Simulation summary

CuHf2Si4 (001) surface [Cmcm], 3.6 Å slab
functional: HISS
D(E) averaged from about 0.2 eV below to about 0.2 eV above EF: 0.467 states/eV per atom

W3NbSe7Te [P3m1]
functional: hybrid DFT (HSE06)
D(E) averaged from about 0.4 eV below to about 0.4 eV above EF: 0.221 states/eV per atom

Sc4C3 [I-43d], Sr substituting for Sc, 1 in 16
functional: DFT-PBEsol
computed largest spacing between adjacent energy levels near the Fermi level: 0.337 eV
computed highest occupied to lowest unoccupied eigenvalue gap: 0.000 eV

SnAg2Te3 (100) surface [Cmc21], 6.7 Å slab
functional: hybrid DFT (HSE06)
E_surf: 0.12 J/m^2

SnNi2Sb [P-6m2]
functional: DFT-PBEsol
D(E) averaged from about 0.4 eV below to about 0.4 eV above EF: 0.486 states/eV per atom

TiZr2GeO8 [P2], aluminum at the germanium position, 1-in-4 replacement
functional: r²SCAN+rVV10
substitution energy: -1.50 eV

V2Sc (101) surface [I4/mmm], 9.0 Å slab
functional: DFT (r2SCAN)
average nearest-neighbour interatomic distance: 2.525 angstrom
vertical distance between the film's topmost and bottommost nuclei: 7.242 angstrom
closest atom–atom distance: 2.324 angstrom

InAu4Ca5 [P4/mmm]
functional: PET-OMAD-S (machine-learned potential)
minimum optical phonon frequency ω_min at the Γ point (imaginary modes negative): 33.90 cm^-1

SrHfO3 [Pnma], Bi substituting for Hf, 1 in 8
functional: DFT (r2SCAN)
remark: doubtful
substitution energy: 9.17 eV

SnPtRhSc [I-4m2]
functional: PBEsol+DMFT
maximum long-time d-shell magnetic moment in the paramagnetic phase: 0.077 μB
largest equal-time local magnetic moment of any d shell: 1.161 μB
quasiparticle mass enhancement factor m*/mb: 1.047

CuSrP [P-6m2], barium at the strontium position, 1-in-8 replacement
functional: DFT-PBEsol
D(E) averaged from about 0.4 eV below to about 0.4 eV above EF: 0.265 states/eV per atom

ZnCd4S4Se (010) surface [Imm2], 8.1 Å slab
functional: DFT-PBEsol
E_vac − E_VBM: 5.81 eV

Ru2Co3Al5 [P4/mmm], (101) surface, 11.3 Å film
functional: DFT (r2SCAN)
computed electronic band gap: 0.00 eV

ZrRb2Cl4Br2 [C2/m]
functional: r²SCAN+SOC
mh* (harmonic average over directions): 1.602 m_0

AlYGeO5 [Pbam], bismuth at the germanium position, 1-in-4 replacement
functional: MACE-MPA-0 (machine-learned potential)
substitution energy: 3.79 eV

Ga6CrLa2 (110) surface [Fm-3m], 9.4 Å slab
functional: hybrid DFT (HSE06)
remark: not the ground state
computed electronic band gap: 0.00 eV